According to transition-state theory on RPBE with r²SCAN+rVV10's prefactor, a single Cu adatom at an A-type step on Cu(111) with Mg in every other edge site (remark: the same calculation in r2SCAN+rVV10 missed its lab check on barriers; the adatom is metastable, as it's lower once it enters or rearranges the surface; the added element's arrangement is assumed) has an edge-diffusion jump rate per path along the base of the step at 25 °C of 1.5e+07 s⁻¹, an edge-diffusion jump rate per path along the base of the step at 100 °C of 1.8e+08 s⁻¹, an edge-diffusion jump rate per path along the base of the step at 250 °C of 2.9e+09 s⁻¹ and an edge-diffusion jump rate per path along the base of the step at 400 °C of 1.4e+10 s⁻¹.